With GGA-PBE, we obtain for the scandium gallium aluminum nitride Sc₂GaAl₃N₆ (Cm, #8) ((100) in-plane biaxial strain of -2%) a lattice parameter a of 9.572 Å, a b-axis length of 4.242 Å, a c lattice constant of 5.894 Å, a D_calc of 4.723 g/cm^3, an average nearest-neighbour interatomic distance of 2.051 Å and a shortest Al–X distance (X in the first shell) of 1.990 Å. Calculations on Al7PAs5Sb (R3m) with HSE03 yield a calculated minimum vertical band gap of 1.310 eV. With GGA-PBEsol, we obtain for PdTe (P42/m) a near-Fermi-level density of states (DOS, window half-width ≈ 0.4 eV) of 0.306 states/eV per atom. With GGA-PBE, we obtain for the hafnium tantalum palladium silicide HfTaPd₂Si₄ (Pm, #6) ((100) in-plane biaxial strain of +1%) a near-Fermi-level density of states (DOS, window half-width ≈ 0.2 eV) of 0.304 states/eV per atom, a strain energy of 1.999 meV/atom and a ⟨σ_∥⟩ (tension positive) of 2.050 GPa.